Computed values

Task: estimate the r2SCAN on r2SCAN+rVV10 geometries result for a C atom (in C12H33HfN4, which has no bond to the surface; bonded to 2 H, N and C; C-N 1.46 Å, C-C 1.51 Å) of reacted Hf(NEtMe)4 (turned into C12H33HfN4 (with H from the slab, with no bond to the surface)) on Ru(0001), with a full layer of H in fcc hollows (coverage 0.63 per nm²) (remark: other products may be lower).
Answer: Bader charge of C (ground state) 0.35 e

Q: What does r2SCAN meta-GGA give for an O atom (bonded to 2 In and 2 Ga; 3.87 Å from the defect) at interstitial H (charge +1; as a hydroxyl; nearest metals Ga at 2.4 Å, Ga at 2.4 Å, In at 2.8 Å, In at 2.9 Å and Ga at 3.0 Å) in amorphous In-Ga-O with In:Ga = 1:1 (remark: not checked against measurements; a learned potential made the glass; includes a lasting rearrangement of the glass; without the cell's charged background, about 0.2 eV higher per unit of positive charge; with the core hole its sign may differ)?
A: The initial-state O 1s binding-energy shift (relative to its element's mean in the defect-free film) is 0.51 eV and the initial-state O 1s binding-energy shift (relative to the same atom without the defect) is 0.01 eV.

Task: estimate the LAK with a full core hole on r2SCAN geometries result for an O atom (neighbours Ga at 1.80 Å (which has 4 O), Ga at 1.86 Å (5 O)) in amorphous In-Ga-Zn-O (In:Ga:Zn = 2:3:1) (defect-free, quenched sample 4, 1 eV broadening, energy scale calibrated to ZnO's measured peak) (remark: such values missed their lab check; a learned potential made the glass).
Answer: onset of the O K-edge absorption (where the cross-section reaches 0.25 Mb) 531.77 eV, centroid of the O K-edge absorption (over 528 to 548 eV) 538.55 eV, peak energy of the O K-edge absorption (1st of 4 peaks) 533.3 eV, peak energy of the O K-edge absorption (2nd of 4 peaks) 536.4 eV, peak energy of the O K-edge absorption (3rd of 4 peaks) 541.0 eV and peak energy of the O K-edge absorption (4th of 4 peaks) 545.7 eV

Task: estimate the HSE06-D3(BJ)//r2SCAN+rVV10 result for the reaction O-H* + O-InMe2* → (O)2InMe* + CH4 (later ligand exchange; following O-H* + InMe3 → O-InMe2* + CH4; the grafted In is bonded to one O and one OH of the surface) on hydroxylated wurtzite ZnO(0001) with 5.6×10¹⁴ cm⁻² bridging OH groups (1.08 nm² cell) (remark: r2SCAN+rVV10 missed its lab check on barriers; may be largely strain; the polar slab has an unscreened field).
Answer: activation barrier (from an intermediate) 1.04 eV and reverse barrier (from an intermediate) 0.80 eV

Task: estimate the r2SCAN on HSE06 geometries result for the Sc_Hf-Sc_Hf complex in m-HfO2 (charge -1, spin 1/2, about C1 symmetry) (remark: this charge is never the stable one).
Answer: net spin on all the Hf atoms -0.02 electrons, net spin on all the O atoms 1.04 electrons and net spin on all the Sc atoms -0.02 electrons

Q: What does r2SCAN meta-GGA give for interstitial H next to interstitial H in cubic Y2O3 (space group Ia-3) (charge 0, C1 symmetry, local vibrational mode: the highest of 6, mainly a stretch of O-H) (remark: the structure may be metastable in r2SCAN; the neighbours' giving way would lower it by roughly 3%)?
A: The anharmonic fundamental wavenumber (along this mode alone) is 3199 cm-1, the anharmonic first-overtone wavenumber is 6168 cm-1, the anharmonic fundamental wavenumber (with D in place of H) is 2373 cm-1, the anharmonic H/D wavenumber ratio is 1.348 and the anharmonic change of the wavenumber (from the harmonic one) is -6.3 %.

Task: estimate the r2SCAN meta-GGA result for a Ga atom (with a share of the trapped electrons; neighbours O at 1.91, 1.91 and 1.92 Å; nearest metal Ga at 2.53 Å; 1.49 Å from the defect) at an O vacancy with one H 3.0 Å away (charge -1; as H on metal; the missing O was bonded to 3 Ga; the metals nearest to the vacant site are Ga at 1.5 Å, Ga at 1.8 Å, Ga at 2.3 Å, Ga at 3.2 Å and Ga at 3.5 Å) in amorphous Ga2O3 (remark: not checked against measurements; a learned potential made the glass; metals trap two of the electrons; without the cell's charged background, about 0.2 eV higher per unit of positive charge; with the core hole its sign may differ).
Answer: initial-state Ga 1s binding-energy shift (relative to its element's mean in the defect-free film) 0.13 eV and initial-state Ga 1s binding-energy shift (relative to the same atom without the defect) -0.13 eV

Q: What does r2SCAN+rVV10 give for cation-anion co-doped m-Hf0.5Zr0.5O2 (P21/c), Al on 6.25% of cation sites, F on 3.12% of anion sites (stress-free, one quasi-random Hf15Zr15Al2O62F2 cell)?
A: The mean Bader charge of Al is 2.60 e, the mean Bader charge of Hf is 2.72 e, the mean Bader charge of Zr is 2.68 e, the mean Bader charge of O is -1.36 e and the mean Bader charge of F is -0.84 e.

Task: estimate the HSE06-D3(BJ)//r2SCAN+rVV10 result for the etch step (*O)2SiF2 + HF(g) + NH3(g) → (*O)SiF3 + *OH + NH3(g) (HF breaking the Si-O back bond, with NH3 as the proton's relay) on F-terminated α-quartz SiO2(0001) (9.7 F/nm²) (1.44 nm² cell) (remark: r2SCAN+rVV10 missed its lab check on barriers; a barrierless path may exist; a better way to the gas may need less; a higher saddle may lie on the way; the saddle covers only a later part of the step).
Answer: overall barrier (largest rise from any state to a later one, desorption included) 0.80 eV

Task: estimate the rev-vdW-DF2 result for solid Pd(C11H5F6N2)(acac) (C11H5F6N2 has SMILES FC(F)(F)c1cc(C(F)(F)F)c(-c2ccccn2)[n-]1) (molecular crystal, space group P-1, 2 formula units per primitive cell) (remark: this method missed its lab check on differences between like compounds; this functional's sublimation energies depend on the pseudopotentials).
Answer: static sublimation energy (no vibrations) 150.3 kJ/mol, sublimation enthalpy at 298 K 145.3 kJ/mol, energy to separate the crystal into unrelaxed molecules 152.1 kJ/mol and energy change of a free molecule on relaxing from its shape in the crystal -1.8 kJ/mol

Task: estimate the HSE06 hybrid DFT result for vanadium replacing Al in ordered Sc0.125Al0.875N (space group Cm) (an ordered alloy, on the 2a site with 4 N neighbours at a mean 1.91 Å) (remark: this method missed its lab check on levels).
Answer: zero phonon line (electron capture at charge +1) 2.89 eV, relaxation energy (electron capture at charge +1) 0.86 eV, mean phonon energy (electron capture at charge +1) 94 meV, lower bound on the Huang Rhys factor (electron capture at charge +1) 9.2, classical barrier to nonradiative capture (electron capture at charge +1) 1.19 eV and emission peak if radiative (electron capture at charge +1) 2.02 eV

Q: What does binary-encounter-Bethe (BEB) theory on Hartree-Fock orbitals with an ωB97M-V threshold give for gaseous AlMe3(OH2) (name: aquatrimethylaluminium) (remark: this method missed its lab check)?
A: The peak total electron-impact ionization cross section is 14.8 Å².